Calculated properties

## SrCu2In2 in #139
BLYP results
volume per atom: 24.2 A^3/atom